First-principles data

According to r2SCAN+rVV10, a surface N atom (bonded to 5 Ta, and to Si of the adsorbate; 0.6 Å below the adsorbate-free surface's top heavy atom) beside intact adsorbed SiH2(NHtBu)2 on distorted cubic TaN(100) without adsorbates (surface concentration Γ = 0.65 nm⁻²) (remark: the thin slab distorts; the surface is metastable, as it has a lower form) has a minimum N–Ta bond length of 2.25 Å, a largest bonded N–Ta distance of 2.43 Å and a surface–adsorbate N–Si bond length of 1.73 Å.